First-principles data

Formula, Symmetry, System, Functional, Remark, top zone-centre optical mode [cm⁻¹]
fluorite-type PtSn2, "Fm-3m, no. 225", "+2.4% biaxial strain in the (110) plane, other dimensions held", DFT-PBEsol, without LO-TO splitting, 133